DFT results

formula & symmetry & theory & formation energy [eV per atom] \\
\hline
Hg5Se2Te3 & R3m, No. 160 & PBE+D3(BJ) & -0.10 \\